DFT results

MS-B86bl predicts that Y4As2PSb in Cmmm (remark: doubtful: it includes the strain energy of another functional's geometry) has a ΔE_mix vs. Cmmm Y₄As₃Sb and Cmmm Y₄P₃Sb of -7.832 meV per atom.